Formula, Symmetry, System, Method, Remark, Ionization potential (IP) [eV]
BSe, Fmm2, "sheet, 3 layers", r2SCAN+D3(BJ), -, 5.4
CsLaTe2, R3m, "(11-20) surface, 4.7 Å film", DFT (PBEsol), -, 4.8
MgCN2 (magnesium carbodiimide), -, "(11-20)-oriented film, about 8 Å thick", EV93, -, 4.9
RbLaSe2 (11-20), "R-3m, no. 166", 4.4 Å film, r2SCAN+D3(BJ), -, 5.0
Sr3In2As4 (010), "C2/m, no. 12", 8.7 Å film, r2SCAN meta-GGA, -, 3.8
LiLuTe2 (11-20), "R-3m, no. 166", 10.5 Å film, HISS+SOC, -, 5.2
ZnMoO4, P2/c, "(001) surface, 7.3 Å film", r2SCAN+rVV10, -, 7.9
SbSeCl, P3m1, "sheet, 2 layers", r2SCAN meta-GGA, doubtful, 5.2
ordered HfSe1.5Te0.5, "Pm, no. 6", "two-dimensional crystal, 1 layer", r2SCAN+D3(BJ), -, 5.2
LaZnPS (11-20), "R-3m, no. 166", 6.5 Å film, HSE06 hybrid DFT, -, 4.6
CdZn3Se3Te, P3m1, "(11-20) surface, 4.1 Å film", HISS, -, 6.8
BeCu2I4 (101), "I-42m, no. 121", 15.8 Å film, DFT (PBEsol), -, 5.2
ordered NaCl0.8Br0.2 (110), "C2/m, no. 12", 11.4 Å film, HSE06 hybrid DFT, -, 7.3
MgAs2, -, "(001) film, about 8 Å thick, with P for the outermost As", DFT (PBEsol), -, 4.6
HfSeTe, -, sheet, TASK, -, 5.0
ordered Mg0.5Hg0.25Zn0.25S (11-20), "P3m1, no. 156", 8.0 Å film, DFT (PBEsol), -, 6.1